Simulation summary

PBEsol on rescaled r2SCAN geometries predicts that cubic Al (Fm-3m) (remark: not checked against measurements) has a bulk ballistic conductance per area at 300 K (along [100]) of 1.55 ×10¹⁵ S/m². r2SCAN on r2SCAN+rVV10 geometries predicts that a freestanding AlN thin film with (11-20) orientation and 10 cation layers derived from the wurtzite structure (P63mc) (each surface carrying 3 added H2O per 27 Å²) (remark: the same calculation in r2SCAN+rVV10 missed its lab check) has a surface energy (mean of both faces, relative to the crystal and free H2O at 0 K) of -2.4 J/m² and an energy change from the bare film (per H2O taken up, negative if favorable) of -2.773 eV. r2SCAN on HSE06 geometries gives antisite silicon on the carbon sublattice in 4H-SiC (4H polytype, charge +1, spin 1/2, on the quasi-cubic site of C, about C1 symmetry, nucleus: Si with 4 C at 1.88 to 1.90 Å, 4.78 Å from the atom with the most spin) (remark: rough, as it's sensitive to the k-mesh; the isotropic part lacks core polarization) an isotropic ²⁹Si hyperfine coupling a of 6.59 MHz and an axial ²⁹Si hyperfine coupling b (A∥ = a + 2b) of -3.42 MHz. harmonic transition-state theory on optB88-vdW//rev-vdW-DF2 gives the reaction Al(C2H5)* → Al* + C2H5* on Al-terminated θ-CuAl2(001) (remark: the same calculation in rev-vdW-DF2 missed its lab check on barriers) a log10 of the forward rate constant in s⁻¹ (200 °C) of 8.9, a log10 of the forward rate constant in s⁻¹ (300 °C) of 9.4, a log10 of the forward rate constant in s⁻¹ (400 °C) of 9.8 and a log10 of the backward rate constant in s⁻¹ (300 °C, per site at unit coverages) of 7.5.